| compound | symmetry | theory | result |
|---|---|---|---|
| MnC12N4H8Se2Cl2 | P-1 | r2SCAN+rVV10 | electron effective mass at 21° from [1$\bar{1}$1] 7.0 m₀; electron effective mass at 37° from [11$\bar{1}$] 7.7 m₀; electron effective mass at 6° from [1$\bar{1}$$\bar{1}$] 14 m₀ |
| tetragonal Ti$_4$RhBi$_2$ | I4/mcm | DFT (r2SCAN) | largest spin magnetic moment in an atom-centered sphere 0.55 μB; min E(other magnetic orders) − min E(altermagnetic orders) -2.1 meV per magnetic atom |
| orthorhombic Sr$_2$NiAs$_3$ | Fmmm | DFT (r2SCAN) | absorptive part of the interband relative permittivity at 0.5 eV 31; absorptive part of the interband relative permittivity at 0.75 eV 13; absorptive part of the interband relative permittivity at 1 eV 12; absorptive part of the interband relative permittivity at 1.25 eV 9.6; absorptive part of the interband relative permittivity at 1.5 eV 11; absorptive part of the interband relative permittivity at 2 eV 13 |
| tetragonal Rb$_2$RhF$_5$ | P4/mmm | DFT (r2SCAN) | E$_{hull}$ 27 meV atom⁻¹; energy of cohesion 3.89 eV per atom; density ρ 4.01 g/cc |